| Compound | Case | Method | Mean atomic charge of Te from Bader analysis [e] | Mean atomic charge of Hf from Bader analysis [e] | Mean atomic charge of O from Bader analysis [e] |
|---|---|---|---|---|---|
| tellurium-doped o-HfO2 (Pbcn), dopant content 6.25% of cation sites | no applied stress, one SQS realization with cell contents Hf30Te2O64 | r²SCAN+rVV10 | 2.50 | 2.74 | -1.36 |